Simulation summary

According to r2SCAN, TlCuCl2F (I4/mcm) has an enthalpy of formation of -1.26 eV atom⁻¹. According to r2SCAN, Ba2YbSbO6 (Fm-3m) has a spin splitting between the valence band edges of 0.48 eV and an opposite-spin CBM relative to the overall CBM of 3.21 eV. At the r2SCAN level, barium aluminum nitride (Ba₃AlN₃) (P2₁/c, monoclinic) shows a me* along b of 1.0 mₑ, a conduction-band effective mass at 3° from [101] of 1.5 mₑ and a conduction-band effective mass at 15° from [101̄] of 4.8 mₑ. According to r2SCAN, TaNb6Ir (Pm-3) has a mean atoms-in-molecules (AIM) charge on Ta of -0.50 e, a mean atoms-in-molecules (AIM) charge on Nb of 0.46 e and a mean atoms-in-molecules (AIM) charge on Ir of -2.24 e. According to r2SCAN, antiperovskite InNd₃C has an electronic DOS at the Fermi energy of 0.30 per eV per atom. At the r2SCAN level, LaY₂Mg₃Ir₃ intermetallic (Amm2, orthorhombic) shows a ħω_p of 2.91 eV, an rms band velocity at the Fermi level of 3.62 ×10⁵ m/s, a ρ·λ of 23.6 ×10⁻¹⁶ Ω m², a min. plasma freq. of 2.76 eV, a plasma frequency along the direction where it is highest of 3.14 eV and a product of bulk resistivity and mean free path (ρ0λ) along the optimal axis of 20.8 ×10⁻¹⁶ Ω m². At the r²SCAN+U level, calcium manganese oxide (Ca₂Mn₉O₁₃) (P1̄, triclinic) shows a V/N of 11.2 Å^3/atom. According to r2SCAN, barium silver phosphide (BaAg₂P₂) (I4/mmm, tetragonal) has an electric field gradient Vzz at Ba of 1.25 ×10²¹ V/m², a Ba-site field-gradient asymmetry parameter of 0.00, a magnitude of the Ba quadrupole coupling constant of 7.12 MHz, a maximum barium nuclear quadrupole resonance (NQR) frequency of 3.56 MHz, an electric field gradient Vzz at Ag of -0.42 ×10²¹ V/m² and an Ag-site field-gradient asymmetry parameter of 0.00. According to r2SCAN, manganese scandium selenide (MnScSe₃) (R3̄, rhombohedral) has a ħω_p of 1.73 eV, an rms band velocity at the Fermi level of 2.64 ×10⁵ m/s, a ρ·λ of 47.4 ×10⁻¹⁶ Ω m², a min. plasma freq. of 1.59 eV, a plasma frequency along the direction where it is highest of 1.97 eV and a product of bulk resistivity and mean free path (ρ0λ) along the optimal axis of 38.6 ×10⁻¹⁶ Ω m². At the r²SCAN+rVV10 level, Tl₅Se₂Cl (P4/ncc, tetragonal) shows a G of 12.6 GPa, a modulus of elasticity in tension of 32.6 GPa, a lateral contraction ratio ν of 0.29, a density of 8.61 g/cm3, a bulk modulus of 25.7 GPa and a universal anisotropy index A^U of 0.15. At the r2SCAN level, NbCoIrZn intermetallic (F4̄3m, cubic) shows a nearest-neighbour Co–Zn distance of 2.64 Å, a nearest-neighbour Nb–Co distance of 2.64 Å and a nearest-neighbour Nb–Ir distance of 2.64 Å. At the r2SCAN level, Co3S4 (C2/m) shows a nearest-neighbour Co–S distance of 2.11 Å.